Simulation summary

compound & space group & method & lattice constant a [Å] & lattice constant c [Å] \\
\hline
Br6 Cd1 Cs1 Sc1 & P312, #149 & DFT-HSE06 & 7.106 & 8.167 \\